{"formula": "NbRu3O8", "sg": "Cmmm", "case": "-1% biaxial strain in the (100) plane", "xc": "GFN1-xTB (tight binding)", "volume [Å³ per atom]": 11}
{"formula": "Ga3Ge", "sg": "C2/m", "xc": "r2SCAN meta-GGA", "remark": "doubtful: it includes the strain energy of another functional's geometry", "formation energy [eV per atom]": 0.2}
{"formula": "IrPS", "sg": "Pmn21", "xc": "PET-MAD-S 1.6 (machine-learned potential)", "volume [Å³ per atom]": 16}
{"formula": "perovskite BaZrS3", "sg": "Pnma", "xc": "PET-OMat-S (machine-learned potential)", "volume [Å³ per atom]": 25}
{"formula": "Ag2PbGeTe4", "sg": "Ama2", "xc": "PET-OMat-S (machine-learned potential)", "volume [Å³ per atom]": 33}
{"formula": "NaRh3Cr2O8", "sg": "R3m", "xc": "PBE+U", "volume [Å³ per atom]": 12}
{"formula": "Mo4FeS8", "sg": "F-43m", "xc": "PET-OMat-S (machine-learned potential)", "remark": "without LO-TO splitting", "highest zone-center phonon [cm⁻¹]": 430}
{"formula": "PdCuSn2", "sg": "P-3m1", "xc": "WC", "calculated band gap [eV]": 0.0}
{"formula": "TaSi3C2Ge2", "sg": "P3m1", "xc": "GGA-PBEsol", "volume [Å³ per atom]": 14}
{"formula": "rutile-type CaBr2", "case": "-2% uniaxial strain along [110]", "xc": "GGA-PBE", "calculated smallest direct gap [eV]": 4.439}
{"formula": "MnAl", "sg": "Pm-3m", "xc": "GGA-PBE", "remark": "not the ground state", "volume [Å³ per atom]": 13}
{"formula": "GeSiO4", "sg": "C2", "case": "+4.5% uniaxial strain along [001], other dimensions held", "xc": "r2SCAN meta-GGA", "remark": "doubtful", "hole mass (harmonic mean over directions) [m_e]": 3.786}
{"formula": "hexagonal K3Sb", "xc": "GW (G0W0@PBE)", "calculated band gap [eV]": 0.8, "experimental value": "band gap 1.1 eV (hexagonal, Na3As type, n-type)"}
{"formula": "AgIn", "sg": "P-6m2", "xc": "RPBE", "volume [Å³ per atom]": 22}
{"formula": "Ga2BP3", "sg": "P3m1", "xc": "MACE-MPA-0 (machine-learned potential)", "bulk modulus [GPa]": 90}
{"formula": "LaBiFe2O6", "sg": "R3", "xc": "GGA-PBE", "formation energy [eV per atom]": -1.8}